Computed values

According to a learned potential, quasi-harmonic to first order, on a structure that the potential relaxed and DFT didn't, In5O8Zn (F-43m) has a MLIP-predicted c-axis CTE at room temperature of 6.4 ×10⁻⁶ K⁻¹.